Calculated properties

Formula & Symmetry & System & Theory & net magnetic moment μ [μ_B/atom] & expt. \\
\hline
Fe$_4$Sn$_3$ & No. 139 & - & MS-PBEl & 1.5 & - \\
rhombohedral LaFeO$_3$ & - & (0001) plane strained biaxially by -2.4% & r²SCAN+rVV10 & 0.9 & unstrained LaFeO3 (orthorhombic perovskite, Pnma): saturation moment per atom 0.0088 μB (single crystal, in a saturating field, weak ferromagnetic moment of canted antiferromagnet, bulk) \\